formula  symmetry  system  theory  remark  A_iso(¹⁷⁷Hf) [MHz]  ¹⁷⁷Hf anisotropic hyperfine parameter b (A∥ = a + 2b) [MHz]
baddeleyite-type HfO2  -  interstitial Rh atom (Rh_{i}), charge +2, spin 1/2, about Ci symmetry, nucleus: Hf with 7 O at 2.04 to 2.24 Å, 7.03 Å from the atom with the most spin, mean of 2 alike  DD-PBE0 on HSE06 geometries  hardly checked against measurements for such a metal; the isotropic part lacks core polarization  1.73  0.10
ordered Hf0.5Zr0.5O2  Pc, No. 7  F–Sr complex (F_{O}–Sr_{Hf}), polar orthorhombic phase, Hf and Zr in alternate (001) planes, charge 0, spin 1/2, on the O site with 2 Hf and 1 Zr at a mean 2.11 Å, about C1 symmetry, nucleus: Hf with 7 O at 2.09 to 2.19 Å, 2.12 Å from the atom with the most spin  PBEsol on HSE06 geometries  this charge is never the stable one; the defect's images may have set the spin's place; the isotropic part lacks core polarization  -12.9  -0.33